Computed values

Calculations on the aqueous cleavage of the Ge-H bond of GeH2(GeH3)-H (a cluster model of germanium) by F⁻ (3 further explicit waters, etchant at 1 mol/L, direct path with no adduct) with ωB97M-V/SMD//B3LYP-D4 (remark: this method missed its lab check; ωB97M-V's barriers for Ge and SiGe are far above those from measured etch rates) yield a gas-phase electronic part of the Gibbs energy barrier at 25 °C of 75.5 kJ/mol, a continuum solvation part of the Gibbs energy barrier at 25 °C of 47.4 kJ/mol, a zero-point part of the Gibbs energy barrier at 25 °C of -0.6 kJ/mol, a thermal enthalpy part of the Gibbs energy barrier at 25 °C of -1.7 kJ/mol and an entropic (-TΔS) part of the Gibbs energy barrier at 25 °C of 55.2 kJ/mol.
With ωB97M-V/SMD//B3LYP-D4, we obtain for aqueous In-Sb scission with OH⁻ as the etching species (In(OH)$_{2}$(H$_{2}$O)-SbH$_{2}$ cluster for InSb) (hydrolysis in 1 M etchant with 3 extra explicit solvent waters) (remark: this method missed its lab check; the metal has fewer neighbors than in many solids, so may react far more easily than its film; the metal may hold too few waters; ωB97M-V's barriers on metals are below measured ones) a gas-phase electronic part of the Gibbs energy barrier at 25 °C of 114.6 kJ/mol, a continuum solvation part of the Gibbs energy barrier at 25 °C of 31.0 kJ/mol, a zero-point part of the Gibbs energy barrier at 25 °C of -19.4 kJ/mol, a thermal enthalpy part of the Gibbs energy barrier at 25 °C of 0.7 kJ/mol and an entropic (-TΔS) part of the Gibbs energy barrier at 25 °C of -2.8 kJ/mol.
Calculations on the reaction with liquid water that breaks the Sn–N bond in a Sn(OH)$_{3}$-NHSn(OH)$_{3}$ cluster representing the oxidized surface of tin nitride (neat H₂O, hydrolytic route, 3 added explicit H₂O) with ωB97M-V/SMD//B3LYP-D4 (remark: this method missed its lab check; the metal has fewer neighbors than in many solids, so may react far more easily than its film; the metal may hold too few waters; ωB97M-V's barriers on metals are below measured ones; forms with a further bridge, which can be much lower, were left out) yield a gas-phase electronic part of the Gibbs energy barrier at 25 °C of 66.1 kJ/mol, a continuum solvation part of the Gibbs energy barrier at 25 °C of -8.5 kJ/mol, a zero-point part of the Gibbs energy barrier at 25 °C of -5.4 kJ/mol, a thermal enthalpy part of the Gibbs energy barrier at 25 °C of 0.8 kJ/mol and an entropic (-TΔS) part of the Gibbs energy barrier at 25 °C of -2.2 kJ/mol.
With ωB97M-V/SMD//B3LYP-D4, we obtain for the cleavage of the Sn–O bond by aqueous F⁻ in the Sn(OH)$_{3}$-OSn(OH)$_{3}$ cluster model of SnO$_{2}$ (no further explicit waters, etchant at 1 mol/L, a path on which the metal first binds the new group) (remark: this method missed its lab check; the metal has fewer neighbors than in many solids, so may react far more easily than its film; the metal may hold too few waters; with so few waters the separated reactants lie too high, so the etchant seems too reactive; ωB97M-V's barriers on metals are below measured ones; forms with a further bridge, which can be much lower, were left out) a gas-phase electronic part of the Gibbs energy barrier at 25 °C of 123.9 kJ/mol, a continuum solvation part of the Gibbs energy barrier at 25 °C of -10.7 kJ/mol, a zero-point part of the Gibbs energy barrier at 25 °C of -2.9 kJ/mol, a thermal enthalpy part of the Gibbs energy barrier at 25 °C of -2.0 kJ/mol and an entropic (-TΔS) part of the Gibbs energy barrier at 25 °C of 2.9 kJ/mol.
Calculations on aqueous-phase Si–N bond cleavage by H2O, aided by ethylenediamine, in the SiN_x model cluster SiF$_{3}$-N(SiH$_{3}$)$_{2}$ (extra explicit waters: 3, etchant: 1 M, mechanism: associative) with ωB97M-V/SMD//B3LYP-D4 (remark: this method missed its lab check; ωB97M-V's Si-N barriers are far below those from measured etch rates) yield a gas-phase electronic part of the Gibbs energy barrier at 25 °C of 118.6 kJ/mol, a continuum solvation part of the Gibbs energy barrier at 25 °C of -71.5 kJ/mol, a zero-point part of the Gibbs energy barrier at 25 °C of -8.6 kJ/mol, a thermal enthalpy part of the Gibbs energy barrier at 25 °C of -4.3 kJ/mol and an entropic (-TΔS) part of the Gibbs energy barrier at 25 °C of 12.7 kJ/mol.
Calculations on the aqueous cleavage of the Si-Si bond of SiH3-SiH3 (a cluster model of silicon) by water (helped by H3PO4) (3 further explicit waters, etchant at 1 mol/L, direct path with no adduct) with ωB97M-V/SMD//B3LYP-D4 (remark: this method missed its lab check) yield a gas-phase electronic part of the Gibbs energy barrier at 25 °C of 79.4 kJ/mol, a continuum solvation part of the Gibbs energy barrier at 25 °C of 8.9 kJ/mol, a zero-point part of the Gibbs energy barrier at 25 °C of 3.5 kJ/mol, a thermal enthalpy part of the Gibbs energy barrier at 25 °C of -2.6 kJ/mol and an entropic (-TΔS) part of the Gibbs energy barrier at 25 °C of 54.0 kJ/mol.
Calculations on the Ta–O bond-breaking reaction with two HF in aqueous etching of Ta$_{2}$O$_{5}$, modeled by the TaO(OH)$_{2}$-OTaO(OH)$_{2}$ cluster (via initial addition of the incoming ligand to the metal, 1 M etchant as a preformed complex, 3 added explicit waters) with ωB97M-V/SMD//B3LYP-D4 (remark: this method missed its lab check; the metal has fewer neighbors than in many solids, so may react far more easily than its film; the metal may hold too few waters; ωB97M-V's barriers on metals are below measured ones; forms with a further bridge, which can be much lower, were left out) yield a gas-phase electronic part of the Gibbs energy barrier at 25 °C of 79.0 kJ/mol, a continuum solvation part of the Gibbs energy barrier at 25 °C of -3.3 kJ/mol, a zero-point part of the Gibbs energy barrier at 25 °C of -6.9 kJ/mol, a thermal enthalpy part of the Gibbs energy barrier at 25 °C of -4.9 kJ/mol and an entropic (-TΔS) part of the Gibbs energy barrier at 25 °C of 9.4 kJ/mol.
Calculations on the aqueous cleavage of the Si-O bond of Si(CH=CH2)(OH)2-OSiH3 (a cluster model of a low-k film or a silane's monolayer) by OH⁻ (3 further explicit waters, etchant at 1 mol/L, associative path) with ωB97M-V/SMD//B3LYP-D4 (remark: this method missed its lab check) yield a gas-phase electronic part of the Gibbs energy barrier at 25 °C of 44.5 kJ/mol, a continuum solvation part of the Gibbs energy barrier at 25 °C of 7.3 kJ/mol, a zero-point part of the Gibbs energy barrier at 25 °C of -1.6 kJ/mol, a thermal enthalpy part of the Gibbs energy barrier at 25 °C of -2.4 kJ/mol and an entropic (-TΔS) part of the Gibbs energy barrier at 25 °C of 6.3 kJ/mol.
With ωB97M-V/SMD//B3LYP-D4, we obtain for the aqueous reaction Si(NH$_{2}$)$_{3}$-N(SiH$_{3}$)$_{2}$ + H$_{2}$F$_{3}$⁻ (Si–N scission, SiN_x cluster model) (extra explicit waters: 3, etchant: 1 M, mechanism: associative) (remark: this method missed its lab check; probably overstates the barrier, as another protonated group would leave first; ωB97M-V's Si-N barriers are far below those from measured etch rates) a gas-phase electronic part of the Gibbs energy barrier at 25 °C of 137.5 kJ/mol, a continuum solvation part of the Gibbs energy barrier at 25 °C of -30.3 kJ/mol, a zero-point part of the Gibbs energy barrier at 25 °C of -18.1 kJ/mol, a thermal enthalpy part of the Gibbs energy barrier at 25 °C of 5.2 kJ/mol and an entropic (-TΔS) part of the Gibbs energy barrier at 25 °C of -15.0 kJ/mol.
Calculations on HF-induced splitting of ZrF$_{3}$-OZr(OH)$_{3}$ (ZrO$_{2}$ model cluster) at its Zr–O bond with H$_{3}$O⁺ as co-reactant under aqueous conditions (via initial addition of the incoming ligand to the metal, 1 M etchant as a preformed complex, 3 added explicit waters) with ωB97M-V/SMD//B3LYP-D4 (remark: this method missed its lab check; the metal has fewer neighbors than in many solids, so may react far more easily than its film; the metal may hold too few waters; ωB97M-V's barriers on metals are below measured ones; forms with a further bridge, which can be much lower, were left out) yield a gas-phase electronic part of the Gibbs energy barrier at 25 °C of 76.7 kJ/mol, a continuum solvation part of the Gibbs energy barrier at 25 °C of -14.1 kJ/mol, a zero-point part of the Gibbs energy barrier at 25 °C of -3.7 kJ/mol, a thermal enthalpy part of the Gibbs energy barrier at 25 °C of -1.0 kJ/mol and an entropic (-TΔS) part of the Gibbs energy barrier at 25 °C of 1.9 kJ/mol.
Calculations on the aqueous cleavage of the Ge-Si bond of GeH(SiH3)(OH)-SiH3 (a cluster model of SiGe) by OH⁻ (3 further explicit waters, etchant at 1 mol/L, associative path) with ωB97M-V/SMD//B3LYP-D4 (remark: this method missed its lab check; ωB97M-V's barriers for Ge and SiGe are far above those from measured etch rates) yield a gas-phase electronic part of the Gibbs energy barrier at 25 °C of -24.6 kJ/mol, a continuum solvation part of the Gibbs energy barrier at 25 °C of 61.8 kJ/mol, a zero-point part of the Gibbs energy barrier at 25 °C of -3.4 kJ/mol, a thermal enthalpy part of the Gibbs energy barrier at 25 °C of 0.2 kJ/mol and an entropic (-TΔS) part of the Gibbs energy barrier at 25 °C of 50.8 kJ/mol.
Calculations on the aqueous cleavage of the B-O bond of B(OH)F-OSi(OH)3 (a cluster model of borosilicate glass) by water (helped by H3PO4) (3 further explicit waters, etchant at 1 mol/L, associative path) with ωB97M-V/SMD//B3LYP-D4 (remark: this method missed its lab check) yield a gas-phase electronic part of the Gibbs energy barrier at 25 °C of 21.6 kJ/mol, a continuum solvation part of the Gibbs energy barrier at 25 °C of 32.5 kJ/mol, a zero-point part of the Gibbs energy barrier at 25 °C of -0.1 kJ/mol, a thermal enthalpy part of the Gibbs energy barrier at 25 °C of -4.6 kJ/mol and an entropic (-TΔS) part of the Gibbs energy barrier at 25 °C of 8.9 kJ/mol.
With ωB97M-V/SMD//B3LYP-D4, we obtain for the aqueous cleavage of the Si-H bond of Si(OSiH3)3-H (a cluster model of silicon's native oxide) by acid hydrolysis with H3O⁺ (extra explicit waters: 3, etchant: 1 M, mechanism: associative) (remark: this method missed its lab check; probably too high, as the hydronium must stay beside the bond) a gas-phase electronic part of the Gibbs energy barrier at 25 °C of 137.4 kJ/mol, a continuum solvation part of the Gibbs energy barrier at 25 °C of -64.3 kJ/mol, a zero-point part of the Gibbs energy barrier at 25 °C of 2.7 kJ/mol, a thermal enthalpy part of the Gibbs energy barrier at 25 °C of -7.4 kJ/mol and an entropic (-TΔS) part of the Gibbs energy barrier at 25 °C of 72.8 kJ/mol.
With ωB97M-V/SMD//B3LYP-D4, we obtain for the aqueous cleavage of the Si-N bond of Si(NHSiH3)3-NH2 (a cluster model of silicon nitride) by HF2⁻ (3 further explicit waters, etchant at 1 mol/L, associative path) (remark: this method missed its lab check; ωB97M-V's Si-N barriers are far below those from measured etch rates) a gas-phase electronic part of the Gibbs energy barrier at 25 °C of -35.2 kJ/mol, a continuum solvation part of the Gibbs energy barrier at 25 °C of -11.3 kJ/mol, a zero-point part of the Gibbs energy barrier at 25 °C of 23.1 kJ/mol, a thermal enthalpy part of the Gibbs energy barrier at 25 °C of -2.3 kJ/mol and an entropic (-TΔS) part of the Gibbs energy barrier at 25 °C of 60.1 kJ/mol.
Calculations on the aqueous cleavage of the Ge-O bond of Ge(OH)F2-OGe(OH)3 (a cluster model of GeO2) by HF2⁻ (3 further explicit waters, etchant at 1 mol/L, associative path) with ωB97M-V/SMD//B3LYP-D4 (remark: this method missed its lab check) yield a gas-phase electronic part of the Gibbs energy barrier at 25 °C of 2.4 kJ/mol, a continuum solvation part of the Gibbs energy barrier at 25 °C of 40.3 kJ/mol, a zero-point part of the Gibbs energy barrier at 25 °C of -3.5 kJ/mol, a thermal enthalpy part of the Gibbs energy barrier at 25 °C of 0.2 kJ/mol and an entropic (-TΔS) part of the Gibbs energy barrier at 25 °C of -0.5 kJ/mol.
With ωB97M-V/SMD//B3LYP-D4, we obtain for the aqueous cleavage of the Si-O bond of Si(OH)2-O in the ring Si(OH)2O(SiH2O)3 (a cluster model of SiO2) by water (helped by H3PO4) (extra explicit waters: 3, etchant: 1 M, mechanism: associative) (remark: this method missed its lab check) a gas-phase electronic part of the Gibbs energy barrier at 25 °C of 3.9 kJ/mol, a continuum solvation part of the Gibbs energy barrier at 25 °C of 2.7 kJ/mol, a zero-point part of the Gibbs energy barrier at 25 °C of 19.6 kJ/mol, a thermal enthalpy part of the Gibbs energy barrier at 25 °C of -6.7 kJ/mol and an entropic (-TΔS) part of the Gibbs energy barrier at 25 °C of 74.5 kJ/mol.
Calculations on the Si(SiH$_{3}$)(SnH$_{3}$)(OH)-H + HO$_{2}$⁻ reaction (Si-H oxidation in water, cluster model of SiGeSn) (explicit solvation by 3 extra waters, 1 molar etchant, oxidation in more than one elementary step) with ωB97M-V/SMD//B3LYP-D4 (remark: this method missed its lab check; probably too high, as this functional overestimates saddles with a long O-O bond) yield a gas-phase electronic part of the Gibbs energy barrier at 25 °C of 60.5 kJ/mol, a continuum solvation part of the Gibbs energy barrier at 25 °C of 11.0 kJ/mol, a zero-point part of the Gibbs energy barrier at 25 °C of -6.4 kJ/mol, a thermal enthalpy part of the Gibbs energy barrier at 25 °C of -1.9 kJ/mol and an entropic (-TΔS) part of the Gibbs energy barrier at 25 °C of 7.6 kJ/mol.
With ωB97M-V/SMD//B3LYP-D4, we obtain for Ge-H cleavage by HF$_{2}$⁻(aq) in GeF$_{3}$-H (extra explicit waters: 3, etchant: 1 M, mechanism: associative) (remark: this method missed its lab check; ωB97M-V's barriers for Ge and SiGe are far above those from measured etch rates) a gas-phase electronic part of the Gibbs energy barrier at 25 °C of 77.8 kJ/mol, a continuum solvation part of the Gibbs energy barrier at 25 °C of -14.6 kJ/mol, a zero-point part of the Gibbs energy barrier at 25 °C of -7.8 kJ/mol, a thermal enthalpy part of the Gibbs energy barrier at 25 °C of -1.6 kJ/mol and an entropic (-TΔS) part of the Gibbs energy barrier at 25 °C of 3.3 kJ/mol.